Ag at the Σ3 symmetric tilt GB (coherent twin, plane (112), axis [1-10]) in bcc Mo, substituting for Mo, 2.74 solute atoms per nm² by DFT-r2SCAN → shortest Ag–Mo interatomic distance 2.71 Å, net atomic charge of the Ag solute from Bader analysis -0.60 e, Δδn (normal expansion, relative to clean GB) 0.01 Å